Calculated properties

| Formula | Case | Method | Remark | Hole trapping cross-section at room temperature, direct multiphonon mechanism, trap charge 0 before capture [cm²] | Hole trapping cross-section at 150 K, direct multiphonon mechanism, trap charge 0 before capture [cm²] | Hole trapping cross-section at 450 K, direct multiphonon mechanism, trap charge 0 before capture [cm²] | Direct multiphonon rate coefficient for hole capture at room temperature into the defect with initial charge q = 0 [cm³/s] | Thermal activation energy of σ_p near 300 K, hole capture by the defect in charge state 0 [eV] |
|---|---|---|---|---|---|---|---|---|
| monoclinic HfO2 | Ba incorporated on the Hf sublattice (Ba_Hf), spin-polarized, total moment 1 μB at charge state +1 and 0 μB at charge state 0 | HSE06 + one-dimensional multiphonon theory | the host also self-traps holes; from an extrapolated curve; near or past the s-wave limit, so it only shows fast capture; such values missed their lab check badly, and real capture can be far faster | 2.4e-14 | 3e-14 | 2.1e-14 | 1.6e-07 | -0.01 |